Computed values

Q: What does r²SCAN-D4//ωB97X-D3(BJ) give for the gas-phase dissociative electron attachment e⁻ + IrCp(CO)(py) → IrCp(CO)⁻ + pyridine (py: pyridine) (remark: not checked against measurements)?
A: The thermochemical threshold energy at 0 K is 0.24 eV.

Task: estimate the B2GP-PLYP-D3(BJ)//ωB97X-D3(BJ) result for the gas-phase dissociative ionization e⁻ + SiMe3(NiPr2) → SiMe2(NiPr2)⁺ + CH3 + 2 e⁻ (remark: not checked against measurements).
Answer: thermochemical threshold energy at 0 K 8.89 eV

Q: What does B2GP-PLYP-D3(BJ)//ωB97X-D3(BJ) give for the gas-phase ion-pair formation e⁻ + Ru(allyl)I(CO)2 → Ru(allyl)(CO)2⁺ + I⁻ + e⁻ (remark: not checked against measurements)?
A: The thermochemical threshold energy at 0 K is 6.63 eV.

Task: estimate the ωB97M-V//ωB97X-D3(BJ) result for O⁻ production by DEA to gas-phase TiOBr with TiBr as the neutral fragment (remark: not checked against measurements; unsure, as CCSD(T) disagrees).
Answer: thermochemical threshold energy at 0 K 5.44 eV

Q: What does r²SCAN-D4//ωB97X-D3(BJ) give for the gas-phase dissociative electron attachment e⁻ + ZrCpCl3 → ZrCl3 + Cp⁻ (remark: not checked against measurements)?
A: The thermochemical threshold energy at 0 K is 2.35 eV.

Q: What does CCSD(T)//ωB97X-D3(BJ) give for the reaction C2H5I(g) + e⁻ → C2H5⁻(g) + I(g) (parent molecule: iodoethane) (remark: not checked against measurements)?
A: The thermochemical threshold energy at 0 K is 2.54 eV.

Q: What does ωB97M-V//ωB97X-D3(BJ) give for the reaction TaH2Cl(g) + e⁻ → TaHCl⁻(g) + H(g) (remark: not checked against measurements; a ground state's spin is unsure)?
A: The thermochemical threshold energy at 0 K is 1.80 eV.

Q: What does B2GP-PLYP-D3(BJ)//ωB97X-D3(BJ) give for the gas-phase dissociative electron attachment e⁻ + CHFClBr → CHClBr + F⁻ (remark: not checked against measurements)?
A: The thermochemical threshold energy at 0 K is 1.16 eV.